{"compound": "AlMe2(OiPr) adsorbed on α-cristobalite SiO2(101) with 4.9 single silanols per nm²", "system": "molecular adsorption, coverage 0.61 nm⁻²", "method": "r2SCAN+rVV10", "shortest bond from adsorbate Al to surface O [Å]": 1.97, "min. d(H···O), H-bond with surface O-H as the donor [Å]": 1.63, "largest Al-O bond length change upon adsorption [Å]": 0.095, "largest C-O bond length change upon adsorption [Å]": 0.033, "largest Al-C bond length change upon adsorption [Å]": 0.015}
{"compound": "Al(iBu)3 adsorbed on hydroxylated α-Al2O3(0001), with 15.3 bridging OH per nm²", "system": "coverage 0.73 per nm², intact", "method": "r2SCAN+rVV10", "shortest bond from adsorbate Al to surface O [Å]": 1.95, "largest Al-C bond length change upon adsorption [Å]": 0.060}